Computed values

Formula	Case	Method	Remark	Result
XeF2 on TiN(111) with θ(O) = 1 ML in the next N lattice positions and θ(H) = 1/3 ML on top of the O	coverage 1.08 per nm², reacted: split into Xe (unbound) and 2 × F (on Ti), 2 Xe-F bonds opened	vdW-DF2	an idealized termination	shortest F(adsorbate)-Ti(surface) bond length 1.84 Å
SiF2 adsorbed on Si/Ti-terminated Ti5Si3(0001)	-	rev-vdW-DF2	the program warned about an electronic state	shortest adsorbate-to-substrate F–Ti bond distance 2.17 Å; shortest adsorbate-to-substrate Si–Ti bond distance 2.43 Å; F-Si bond length of the adsorbed species 1.73 Å
atomic fluorine on the bare Ti(0001) surface	coverage of 0.84 nm⁻²	vdW-DF2	-	shortest F(adsorbate)-Ti(surface) bond length 2.14 Å
MoF6/chlorinated rutile-TiO2(110) (Cl_t 2.6 nm⁻², Cl_br 2.6 nm⁻²)	0.87 intact molecules per nm²	r²SCAN+rVV10	-	shortest F(adsorbate)-Ti(surface) bond length 2.30 Å; largest Δr(Mo–F) upon adsorption 0.059 Å
BF3 adsorbed on the clean C54 TiSi2(001) surface	0.64 intact molecules per nm²	optB88-vdW	the thin slab distorts; the surface is metastable, as it has a lower form	shortest F(adsorbate)-Ti(surface) bond length 2.21 Å